{"formula": "Ba2ZnF6", "sg": "I4/mmm", "xc": "DD-r2SCANH", "calculated band-gap energy [eV]": 9.90}
{"formula": "Cu₂FeAlO₄", "sg": "P312, trigonal", "xc": "HSE06 hybrid DFT", "largest local spin magnetic moment μ_spin [μB]": 4.207}
{"formula": "Sr₂Mn₃Bi₂O₂", "sg": "I4/mmm, tetragonal", "case": "↑↓↑↓ spin stacking of (100) planes", "xc": "DFT (PBEsol)", "density ρ [g cm⁻³]": 7.534, "⟨dNN⟩ [Å]": 2.481}
{"formula": "CdZrN₂", "sg": "P3m1, trigonal", "case": "constrained to the ZnZrN₂ lattice", "xc": "HSE06 hybrid DFT", "calculated band-gap energy [eV]": 3.20}
{"formula": "Ta₂Mo₂AgCu₃", "sg": "P4mm, tetragonal", "xc": "r2SCAN meta-GGA", "density ρ [g cm⁻³]": 11.64, "⟨dNN⟩ [Å]": 2.648, "cell parameter a [Å]": 3.267, "c-axis lattice parameter [Å]": 11.39, "Ta-site bond distance averaged over the first neighbor shell [Å]": 2.855}
{"formula": "Sn2Hg2SeTe3", "sg": "R-3m", "xc": "DFT (PBEsol)", "density of states N(E) averaged over approximately EF ± 0.2 eV [states/eV per atom]": 0.329}
{"formula": "changchengite (IrBiS)", "case": "uniaxial strain ∥ [001]: -3.6%", "xc": "r2SCAN meta-GGA", "remark": "doubtful", "directional harmonic mean hole mass ⟨1/mh*⟩⁻¹ [m_e]": 0.415}
{"formula": "Rb2KNb3O9", "sg": "P3m1", "case": "at 3 GPa", "xc": "revPBE0", "calculated band-gap energy [eV]": 4.66}
{"formula": "Cd₃HgSe₂Te₂", "sg": "Amm2, orthorhombic", "xc": "Stillinger-Weber (force field)", "polycrystalline shear modulus in the Voigt-Reuss-Hill approximation [GPa]": 22.07, "polycrystalline Young's modulus (Hill) [GPa]": 57.26, "isotropic Poisson ratio (VRH)": 0.297, "speed of sound (longitudinal, polycrystalline) [km s⁻¹]": 3.453, "aggregate shear-wave velocity VS [km s⁻¹]": 1.854, "θD from elastic constants [K]": 196.8}
{"formula": "Ta6GaSi", "sg": "P-6m2", "xc": "HSE06 hybrid DFT", "remark": "doubtful: it includes the strain energy of another functional's geometry", "ΔEf [eV atom⁻¹]": -0.09}
{"formula": "BaPdPb₃", "sg": "I4mm, tetragonal", "xc": "PET-OMat-S (machine-learned potential)", "elastic modulus C44 [GPa]": 13.85, "isotropic Poisson ratio (VRH)": 0.342, "speed of sound (longitudinal, polycrystalline) [km s⁻¹]": 2.613, "aggregate shear-wave velocity VS [km s⁻¹]": 1.280, "θD from elastic constants [K]": 136.2}
{"formula": "chromium(II) selenide", "sg": "P6₃/mmc, hexagonal", "xc": "HSE06 hybrid DFT", "remark": "doubtful: it includes the strain energy of another functional's geometry", "ΔEf [eV atom⁻¹]": -0.68}
{"formula": "Ge₄Sb₂Se₇", "sg": "R-3m, rhombohedral", "xc": "HSE06 hybrid DFT", "calculated band-gap energy [eV]": 0.44}
{"formula": "nitrogen", "sg": "C2/m, monoclinic", "case": "pressure: 2 GPa", "xc": "HSE06+D3", "remark": "doubtful", "directional harmonic mean hole mass ⟨1/mh*⟩⁻¹ [m_e]": 3.976}
{"formula": "Cs2Zn2AsP", "sg": "P-6m2", "xc": "r2SCAN meta-GGA", "calculated smallest valence-to-conduction band gap at the same k-point [eV]": 0.839}
{"formula": "La₅AgS₈", "sg": "I-4, tetragonal", "case": "biaxially strained by -0.8% in the (100) plane", "xc": "HSE06 hybrid DFT", "c-axis lattice parameter [Å]": 8.675, "density ρ [g cm⁻³]": 5.404, "⟨dNN⟩ [Å]": 2.858, "shortest La nearest-neighbour distance [Å]": 2.856, "longest center-to-vertex distance in the La coordination polyhedron [Å]": 3.211, "εzz (z normal to the (100) plane) [%]": 0.622}